Within rev-vdW-DF2, a Hf-on-Nb substitution in TaNb in Fd-3m, No. 227 (1 in every 16 substituted) (remark: doubtful: it includes the strain energy of another functional's geometry) is found to have a substitutional energy of 0.23 eV.
The (100) surface of Cu5In in Cmmm (5.7 Å film) was studied in PBEsol, where its specific surface energy equals 1.46 J m⁻².
A (010)-oriented surface of CoPt2Cu4 in Immm, No. 71 (thickness t = 7.2 Å) was studied in r²SCAN, where its work function Φ equals 4.79 eV.
A 2D sheet of MgTeMoO6 in P21212, No. 18 (1L) was studied in r2SCAN+rVV10, where its calculated lowest direct bandgap equals 3.604 eV.
Within MACE-MPA-0 (machine-learned potential), Sc2TiB6 in P6/mmm, No. 191 is found to have a second-order elastic constant C44 of 171.5 GPa, a Poisson's ratio from the Hill-averaged bulk and shear moduli of 0.143, a polycrystalline longitudinal sound velocity of 10.80 km s⁻¹, a transverse acoustic velocity v_T in polycrystalline form of 6.971 km s⁻¹ and an elastic Debye temperature θ_D of 1073 K.
Within HSE06, a (100)-oriented surface of KScRu2O6 in Imm2, No. 44 (thickness t = 5.6 Å) is found to have an electron affinity (EA) of 3.15 eV.
Within PBEsol, Tl2RuCl2Br4 in C2/m, No. 12 is found to have an enthalpy of formation of -0.72 eV atom⁻¹.
A La-on-Ba substitution (5-fold site) in Ba4Au3 in P-1, No. 2 (1 in every 20 substituted) was studied in r²SCAN, where its unit-cell parameter a equals 4.765 Å, its unit cell dimension b equals 8.164 Å, its c lattice constant equals 8.890 Å, its average bond length at the dopant site (5 nearest neighbors) equals 3.090 Å and its per-atom volume change ΔV/V_0 equals -1.216 %.
Zn substituting for In in InSn in Pmmn (12.5% Zn) was studied in PBEsol, where its mean density of states in a window of roughly ±0.4 eV centred on E_F equals 0.459 states/eV per atom.
Within r2SCAN+D4, AgGa2AsSe2 in I-4m2, No. 119 is found to have a volume per atom of 23.9 Å³ per atom.
MgCo4Ga3 in R-3m, No. 166 was studied in HSE06, where its calculated band gap E_g equals 0.00 eV.
Within r²SCAN, a Mg-on-Bi substitution in PtPdAuBi in F-43m, No. 216 (1 in every 8 substituted) is found to have a unit-cell parameter a of 6.615 Å, an average bond length at the dopant site (8 nearest neighbors) of 2.831 Å and a per-atom volume change ΔV/V_0 of -1.654 %.
V2MoFe in Fm-3m was studied in r²SCAN, where its unit-cell parameter a equals 5.903 Å.
Within r2SCAN+rVV10, Ag2HgGeS4 in I-42m, No. 121 is found to have a calculated widest gap in the density of states around E_F of 0.535 eV and a calculated gap between the highest occupied and lowest unoccupied levels of 0.535 eV.
Within PET-OMat-S (machine-learned potential), ZrTi3Ta4Ge4 in Amm2 is found to have an enthalpy of formation of -0.50 eV atom⁻¹.
Within PBEsol, the (100) surface of Sr2O5I in C2 (9.1 Å film) is found to have a work function Φ of 3.98 eV.
MgHgSeTe in Pmm2, No. 25 was studied in r²SCAN, where its unit-cell parameter a equals 4.482 Å, its unit cell dimension b equals 4.485 Å and its c lattice constant equals 6.189 Å.
Within HSE06, a Sn-on-Ga substitution (6-fold site) in Ga2GeO5 in Pnnm, No. 58 (1 in every 8 substituted) (remark: doubtful: it includes the strain energy of another functional's geometry) is found to have a substitutional energy of 2.85 eV.
Within vdW-DF2, a (11-20)-oriented surface of ZnHfN2 in P3m1, No. 156 (thickness t = 6.5 Å) is found to have a calculated lowest direct bandgap of 2.177 eV.
Within LDA, Pb2Sn2Se2STe in Amm2, No. 38 (remark: doubtful: it includes the strain energy of another functional's geometry) is found to have an energy relative to the composition-weighted average of Pb2Sn2S3Te and Pb2Sn2Se3Te in their Amm2 forms of 4.777 meV per atom.
Within r²SCAN, a (100)-oriented surface of Ag2In3 in P4/mbm, No. 127 (thickness t = 11.2 Å) is found to have a specific surface energy of 0.50 J m⁻².
A (001)-oriented surface of FePt2 in I41/amd, No. 141 (thickness t = 17.2 Å) was studied in LDA, where its mean density of states in a window of roughly ±0.2 eV centred on E_F equals 0.922 states/eV per atom, its spin polarization around the Fermi energy equals -32.83 % and its maximum local spin moment equals 3.254 μB.
The (110) surface of ZnGeN2 in I-42d (8.0 Å film) was studied in r²SCAN, where its IP equals 5.97 eV.
The (100) surface of La3Zn2Ga in Cmmm (10.5 Å film) was studied in r²SCAN, where its specific surface energy equals 0.80 J m⁻².
MgIrZn2 in I4/mmm, No. 139 was studied in MACE-MPA-0 (machine-learned potential), where its enthalpy of formation equals -0.31 eV atom⁻¹.
A Co-on-Ni substitution in MgNi2P2 in I4/mmm, No. 139 (1 in every 10 substituted) was studied in LDA (remark: doubtful: it includes the strain energy of another functional's geometry), where its substitutional energy equals -0.14 eV.
NbAu4Ag in P4/mmm was studied in r2SCAN-L (remark: doubtful: it includes the strain energy of another functional's geometry), where its enthalpy of formation equals -0.08 eV atom⁻¹.
Within LAK, the (10-10) surface of NaN3 in R-3m (8.4 Å film) is found to have a calculated band gap E_g of 2.43 eV.
Within PBEsol, a neutral Ni-on-S antisite in NiSO4 (nickel(II) sulfate) in Cmcm, No. 63 (36-atom host supercell) (remark: not the ground state) is found to have a net magnetic moment of the simulation cell (spin only) of 12 μB and a maximum local spin moment of 1.556 μB.
Cd3Hg2S5 in Imm2, No. 44 was studied in Stillinger-Weber (force field), where its volume per atom equals 25.0 Å³ per atom.
A W-on-Si substitution (site 4 of 8) in 24R-silicon carbide in R3m, No. 160 (x_W = 12.5%) was studied in r²SCAN, where its unit-cell parameter a equals 3.087 Å, its c lattice constant equals 62.09 Å, its average bond length at the dopant site (4 nearest neighbors) equals 2.047 Å and its per-atom volume change ΔV/V_0 equals 3.282 %.
A (100)-oriented surface of CaRhSb2 in P4/nmm, No. 129 (thickness t = 10.8 Å) was studied in vdW-DF3-opt1 (remark: doubtful), where its mean density of states in a window of roughly ±0.2 eV centred on E_F equals 0.501 states/eV per atom.